DFT results

gaseous Os(OH)3⁻, singlet, anion of: trihydroxoosmium
functional: B2GP-PLYP-D3(BJ)//ωB97X-D3(BJ)
remark: a ground state's spin is unsure
ΔE(singlet → triplet) excluding zero-point energy: 0.28 eV
electronic energy of the quintet relative to the singlet: 0.56 eV

gaseous La(iPrCp), name: (isopropylcyclopentadienyl)lanthanum
functional: r2SCAN-D4//ωB97X-D3(BJ)
remark: a ground state's spin is unsure
ΔE(singlet → triplet) excluding zero-point energy: -0.03 eV